Calculations on orthorhombic GaAlPd<sub>2</sub>Mg<sub>6</sub> in Pmm2 (+0.5% axial strain in the [010] direction) with SevenNet-0 (machine-learned potential) (remark: doubtful: it relaxed to a cell whose proportions differ from the given one's by over 8%) yield an average volume per atom of 19.5 Å³/atom.
Calculations on trigonal TlY<sub>3</sub>Mg<sub>2</sub> in P-3m1 with GGA-PBEsol yield an average volume per atom of 26.2 Å³/atom.
Calculations on monoclinic C<sub>12</sub>H<sub>16</sub>CdN<sub>2</sub>Te<sub>8</sub> in C2/m with r2SCAN+D3(BJ)-ATM yield an average volume per atom of 16.7 Å³/atom.
Calculations on HfTiSnS6 in R-3, #148 with PET-OMat-S+D3(BJ) (machine-learned potential) yield an average volume per atom of 20.9 Å³/atom.